Simulation summary

crystal & space group & system & functional & remark & result \\
\hline
wurtzite GaN with Zn on 37.5% of the cation sites and Mo on 12.5% of the cation sites & - & stress-free, one quasi-random Ga24Zn18Mo6N48 cell & r²SCAN+rVV10 & - & Bader charge of Ga (average) 1.66 e; Bader charge of Zn (average) 1.13 e; Bader charge of Mo (average) 2.19 e; Bader charge of N (average) -1.53 e \\
CHOH adsorbed on Mo(110) precovered with 10.7 CO per nm² & - & 1.12 nm² cell & rev-vdW-DF2 & this method missed its lab check on clean surfaces & formation energy taking CH$_{4}$(g), H$_{2}$O(g) and H$_{2}$(g) as reference states 1.74 eV \\
a-SiO$_{2}$ (4.1 OH/nm²) & - & band of the O-H stretch of OH bonded to Hf (the higher in wavenumber of 2 such; one mode per cell) at the reacting site after the step O-H* + O-Hf(OH)3* → (O)2Hf(OH)2* + H2O (earlier: HfCl4 binds at O-H and loses Cl as HCl, then H2O replaces the grafted group's Cl with OH, releasing HCl (three times)), cell area 1.5 nm² & r²SCAN+rVV10 & such values missed their lab check in r2SCAN+rVV10; one small patch, and a learned potential made the glass; the product may have lower forms & ω$_{harm}$ 3919 cm-1; band position with Morse anharmonic correction 3733 cm-1; harmonic vibrational frequency upon H-to-D isotopic substitution 2857 cm-1 \\
wurtzite AlN with 25% Sr and 25% Sn on the cation sublattice & - & fully relaxed, single Al$_{24}$Sr$_{12}$Sn$_{12}$N$_{48}$ SQS & DFT-HSE06 & - & longitudinal wave velocity along the c axis at constant electric displacement 6.83 km s⁻¹ \\
monoclinic hafnia & - & Ta$_{Hf}$-Sn$_{Hf}$ pair, charge 0, spin 1/2, about C1 symmetry, nucleus: O with 3 Hf at 2.14 to 2.21 Å and 1 Sn at 2.21 Å, 2.21 Å from the atom with the most spin & DFT-HSE06 & this charge is never the stable one & atomic p spin population ρ$_{p}$ (PAW sphere) 0.052 electrons \\
4H-silicon carbide & - & Mn atom occupying a C lattice site, polytype 4H, k site, q = +1, 2 unpaired e⁻, off-site Mn_i-V_C-like configuration, carrier scattering excluded, N_def = 1E20/cm³, directional avg. & PBEsol (partly with r²SCAN force constants) + T-matrix and Boltzmann transport & the same calculation in r2SCAN missed its lab check on dopants that give free carriers; the defect's scattering is probably a little low; leaves out scattering by the defect's spin or reorientation; from a small supercell, whose images affect the defect strongly & lattice thermal conductivity at 300 K with defect scattering from force-constant changes only 178 W/m-K \\
Si0.5Ge0.5(100)-(2×1), with one F on each dimer atom & - & etch step (*Si)SiF3 + F2(g) → *SiF + SiF4(g) (F2 breaking the last Si-Si back bond; once the site has reacted with 2 F2), at a site where one Si atom starts bonded to F at 1.56, F at 1.59, F at 1.60, Si at 2.34 Å, 1.22 nm² cell & r²SCAN+rVV10 & one random arrangement of the alloy & ΔZPE of adsorption before reaction 0.03 eV \\
AlMe2(OiPr) adsorbed on bare hexagonal La2O3(0001) & - & coverage 0.83 per nm², intact & r²SCAN+rVV10 & - & shortest adsorbate–surface C–La distance 3.16 Å; shortest adsorbate–surface O–La distance 2.54 Å; shortest adsorbate–surface Al–O distance 1.79 Å; largest adsorption-induced change in Al-O bond length 0.092 Å; largest adsorption-induced change in Al-C bond length 0.044 Å \\
α-gallium(III) nitride & - & Li$_{Ga}$-In$_{Ga}$ pair, charge 0, spin 1, about C1 symmetry, nucleus: Ga with 4 N at 1.92 to 1.94 Å, 1.94 Å from the atom with the most spin & DD-PBE0 on HSE06 geometries & - & ⁶⁹Ga quadrupolar coupling constant C$_{Q}$ 12.8 MHz; net unpaired spin inside the atomic Voronoi polyhedron -0.005 electrons \\
α-aluminum oxide & - & point defect Pt$_{i}$, charge +1, spin 1/2, about C1 symmetry, nucleus: O with 4 Al at 1.86 to 1.99 Å, 2.48 Å from the atom with the most spin & DD-PBE0 on HSE06 geometries & - & ¹⁷O Fermi contact term 9.22 MHz; ¹⁷O anisotropic HFCC A$_{aniso}$ (A∥ = A$_{iso}$ + 2A_aniso) 1.03 MHz; ¹⁷O quadrupole coupling constant 2.96 MHz; net unpaired spin inside the atomic Voronoi polyhedron -0.010 electrons \\
amorphous Ga-Zn oxide (Ga:Zn = 1:2) & - & Zn atom (bonded to 4 O; 3.81 Å from the defect) at an O vacancy holding one H (charge +1; as H on metal; the missing O was bonded to 1 Ga and 3 Zn; nearest metals Ga at 1.8 Å, Zn at 2.3 Å, Zn at 2.4 Å, Zn at 2.5 Å and Zn at 3.6 Å) & LAK on r²SCAN geometries & such values missed their lab check; a learned potential made the glass & zinc-67 quadrupolar coupling C_Q 16.1 MHz \\
a-InGaZnO$_{4}$ at a low density of 4.75 g/cm³ & - & O atom (neighbours Ga at 1.82 Å (which has 4 O), Zn at 1.94 Å (4 O), In at 2.16 Å (3 O); 3.03 Å from the defect) at an O vacancy (charge +1; the missing O was bonded to 2 In and 1 Zn; nearest metals In at 2.1 Å, Zn at 2.4 Å, Zn at 2.8 Å, Zn at 3.7 Å and Ga at 4.0 Å) & LAK on r²SCAN geometries & a learned potential made the glass; this form is never the stable one in HSE06 & N$_{s}$↑ − N$_{s}$↓ in the atom's PAW sphere 0.010 electrons; p-electron spin moment of the atom within its PAW sphere 0.068 electrons \\
bixbyite In2O3 & Ia-3 & Au on In's site, charge +1, spin 1/2, on the In site with 6 O at a mean 2.18 Å, about Ci symmetry, nucleus: O with 1 Au at 2.03 Å and 3 In at 2.22 to 2.27 Å, 2.03 Å from the atom with the most spin, mean of 4 alike & r²SCAN on HSE06 geometries & this charge is never the stable one; in a test radical the isotropic part was over 25% off the all-electron value & ¹⁷O Fermi contact term -8.97 MHz; ¹⁷O anisotropic HFCC A$_{aniso}$ (A∥ = A$_{iso}$ + 2A_aniso) -4.54 MHz \\
Si2H6 adsorbed on Rh(211) precovered with 5.6 Cl per nm² & - & 1.07 nm² cell & optB88-vdW//rev-vdW-DF2 & the same calculation in rev-vdW-DF2 missed its lab check on clean surfaces; an adsorbed state may be short-lived; only a state on top of the layer, and a chemisorbed one may have been missed; it may split as it lands & binding energy to the surface (negative if bound) -0.43 eV \\
the aqueous equilibrium [TeO(OH)2(H2O)] + C3H4O4 ⇌ [Te(C3H3O4)(OH)3] + H2O & - & ligand, in any protonation state: malonate & ωB97M-V/SMD//B3LYP-D4 with no outer waters & not checked against measurements, and ωB97M-V/SMD's mean absolute error on binding constants is 9.3 log units & log K$_{eq}$ at 25 °C 4.7; standard-state reaction Gibbs free energy (25 °C) -27.1 kJ/mol \\
HCOOH* dissociation to COOH* + H* on O/Ru(0001) with 9.8 O atoms/nm² & - & surface cell area 1.02 nm² & harmonic transition-state theory on optB88-vdW//rev-vdW-DF2 & the same calculation in rev-vdW-DF2 missed its lab check on clean surfaces' barriers; the barrier may be too high, as the path starts above the reactants' lowest state; any barrier to entering the layer is left out & log10(s$_{r}$) at 300 °C, with s$_{r}$ the reactive sticking coefficient without blocking by the layer -6.0 \\
metathesis reaction InF$_{3}$ + SiH(CH$_{3}$)$_{3}$ → InHF$_{2}$ + SiF(CH$_{3}$)$_{3}$ in the gas phase & - & - & r²SCAN-D4//ωB97X-D3(BJ) & not checked against measurements & enthalpy change from reactants to products at 298 K -139.6 kJ/mol \\
amorphous In-Ga-Zn oxide (In:Ga:Zn = 2:1:3) & - & Zn atom (bonded to 5 O; 3.57 Å from the defect) at an O vacancy holding two H (charge +2; as one H on metal and a hydroxyl; the missing O was bonded to 3 In and 1 Zn; nearest metals In at 2.0 Å, Zn at 2.3 Å, In at 2.4 Å, In at 2.8 Å and Zn at 2.8 Å) & HSE06 on r²SCAN geometries & such values missed their lab check; a learned potential made the glass; the sign means little, as η is near 1 & zinc-67 quadrupolar coupling C_Q -14.9 MHz \\
clean Ir(111) single-crystal surface & - & ordered monolayer of the phosphonic acid C6H7O3P (R-PO(OH)2 → RPO3H* + ½ H2, R = phenyl), molecular coverage 4.49 nm⁻², 2 per periodic cell & rev-vdW-DF2 & this kind of calculation missed its lab check; such changes were mostly too negative & overlayer-induced change in work function ΔW -2.55 eV \\
beta-gallium(III) oxide & C2/m & v$_{Ga}$-Hf$_{Ga}$ pair, 4-fold O-coordinated Ga site (mean distance 1.84 Å) and 4-fold O-coordinated Ga site (mean distance 1.84 Å), total magnetic moment 1 μB for q = -1 and 0 μB for q = -2, metastable configuration for q = -1 & HISS & it has rearranged away from the named sites; one charge is never the lowest (negative U); such values missed their lab check & structural relaxation energy of the q = -1 state from the atomic positions of the q = -2 state 1.43 eV; HR factor, q = -1, starting at the q = -2 geometry 36; accepting-mode phonon energy ħΩ for charge state -1, along the -1/-2 configuration coordinate 35 meV; structural relaxation energy of the q = -2 state from the atomic positions of the q = -1 state 1.52 eV; HR factor, q = -2, starting at the q = -1 geometry 36; accepting-mode phonon energy ħΩ for charge state -2, along the -1/-2 configuration coordinate 38 meV \\
wurtzite aluminum nitride & P6$_{3}$mc & Ti$_{Al}$-Mg$_{Al}$ pair, charge +1, spin 1/2, about Cs symmetry, nucleus: Mg with 4 N at 1.98 to 2.21 Å, part of the defect, 2.21 Å from the atom with the most spin & r²SCAN on HSE06 geometries & the isotropic part lacks core polarization & isotropic part of the ²⁵Mg hyperfine tensor 6.87 MHz; axial component b of the ²⁵Mg hyperfine tensor (A$_{∥}$ = A$_{iso}$ + 2b) -1.80 MHz \\
Mn substituting for Mo at the coincidence interface of tetragonal MoSi2(110) with N-terminated TiN(111) & - & most stable site, one solute atom per 0.71 nm², matched at 4:9 surface cells, rotated by 0.1°, TiN strained by 0.9% and 0.6% & DFT-r2SCAN & an idealized interface, with no sites tried inside the TiN & nearest N neighbor distance of the Mn solute 2.08 Å; nearest Si neighbor distance of the Mn solute 2.41 Å; nearest Ti neighbor distance of the Mn solute 2.73 Å; nearest Mo neighbor distance of the Mn solute 2.80 Å; Bader charge of the manganese solute 0.88 e; local magnetic moment of the Mn solute from Hirshfeld analysis 3.33 Bohr magnetons \\
intermediate in the aqueous cleavage of the Hf-O bond of Hf(OH)3-OAl(OH)2(H2O) (a cluster model of doped or mixed HfO2) by H3PO4 & - & 3 further explicit waters, etchant at 1 mol/L, a path on which the metal first binds the new group; at this point: with the bond whole and a new group other than water on the metal & ωB97M-V/SMD//B3LYP-D4 & - & Hf(central)–O(leaving) Wiberg index 0.49; q$_{IAO}$(central Hf) 1.75 e; IAO charge on the leaving O -0.83 e \\
reaction cyclo[CH(SiH)CHCHCHCH]* → cyclo[CH(Si)CHCHCHCH]* + H* on Si/Ti-terminated C54-TiSi$_{2}$(131) (axes a < b < c) & - & - & r²SCAN+rVV10//rev-vdW-DF2 & the same calculation in rev-vdW-DF2 missed its lab check & E$_{a}$ from the adsorbed reactant 0.36 eV \\
t-phase ZrO$_{2}$ (P42/nmc) doped with 3.12% Y (cation-site basis) and 1.56% Cl (anion-site basis) & - & fully relaxed, single Zr$_{31}$YO$_{63}$Cl SQS & DFT (LDA) & not checked against measurements; the cell is held, and may deform if free & average ion-clamped dielectric constant ε$_{∞}$ 5.54 \\
[Hf(C$_{3}$H$_{4}$O$_{3}$)(OH)$_{4}$]²⁻ in aqueous solution & - & octahedral, singlet, ligand bound by 1 alcohol O and 1 carboxyl O; ligand, in any protonation state: L-lactate & ωB97M-V/SMD//B3LYP-D4 with 12 explicit outer waters & - & total IAO charge on the outer water molecules -0.73 e \\
the reaction SiIN(C(CH3)(NCH3))(CH3)* → Me-amd* + SiI* on Ni/Si-terminated NiSi(010) (axes b < a < c) & - & Me-amd: N,N'-dimethylacetamidinate & r²SCAN+rVV10//rev-vdW-DF2 & not checked against measurements & surface reaction energy ΔE, each adsorbate in its own cell -0.61 eV \\
a-InZnO (In:Zn = 1:5) & - & Zn atom (bonded to 3 O; to 4 O without the defect; 1.90 Å from the defect) at an O vacancy (charge 0; the missing O was bonded to 1 In and 3 Zn; nearest metals Zn at 1.7 Å, Zn at 1.9 Å, Zn at 2.0 Å, In at 2.6 Å and Zn at 3.1 Å) & LAK on r²SCAN geometries & such values missed their lab check; a learned potential made the glass; it may ionize in a larger cell & zinc-67 quadrupolar coupling C_Q -25.0 MHz \\
a-GaZnO (Ga:Zn = 1:5) & - & O atom (bonded to 4 Zn; 3.01 Å from the defect) at interstitial H (charge -1; as H on metal; nearest metals Zn at 1.6 Å, Zn at 1.7 Å, Zn at 2.5 Å, Zn at 3.0 Å and Ga at 3.0 Å) & HSE06 on r²SCAN geometries & such values missed their lab check; a learned potential made the glass; usually not the lowest form at this charge; includes a lasting rearrangement of the glass & electric quadrupole coupling constant C_Q of the O-17 nucleus 2.40 MHz \\
clean RuAl(110) slab & - & surface Ru atom (bonded to 6 Al and 4 Ru, and to O of the adsorbate; level with the adsorbate-free surface's top heavy atom) beside intact adsorbed phenol, surface coverage 1.00 nm⁻² & PBEsol ΔSCF on r²SCAN+rVV10 geometries & its lab check passed, but had no case like this; its calibration, in a metal, may not carry over & BE(Ru 3d5/2) relative to the Fermi edge with single-line experimental calibration 278.63 eV \\
gas-phase dissociative ionization e⁻ + MoO2H(iPr-amd) → MoO2(iPr-amd) + H⁺ + 2 e⁻ & - & iPr-amd: N,N'-diisopropylacetamidinato & B2GP-PLYP-D3(BJ)//ωB97X-D3(BJ) & not checked against measurements & E$_{th}$ (thermochemical, 0 K) 16.08 eV \\
CH$_{3}$CH$_{2}$CH$_{2}$(ads) → CH$_{3}$CH$_{2}$CH(ads) + H(ads) on clean Si-terminated ZrSi$_{2}$(021), axes c < a < b & - & - & harmonic transition-state theory on r²SCAN+rVV10//rev-vdW-DF2 & the same calculation in rev-vdW-DF2 missed its lab check on barriers & log10 k$_{f}$(200 °C) in s⁻¹ 2.6; log10 k$_{f}$(300 °C) in s⁻¹ 4.4; log10 k$_{f}$(400 °C) in s⁻¹ 5.7; log₁₀(k_−1/s⁻¹), reverse step, per site with θ = 1 for each reacting adsorbate, T = 300 °C 6.0 \\